Calculated properties

Compound  Space group  Case  Method  Result
L12 Fe3Ga  Pm-3m  +1.5% shear strain between [001] and [110]  HSE06  net moment 2.09 μB/atom
LaFe2Ga2  I4/mmm  -  WC  density of states within about 0.2 eV of the Fermi level 0.783 states/eV per atom; spin polarisation near the Fermi level -14.89 %; largest spin moment on one atom 2.037 μB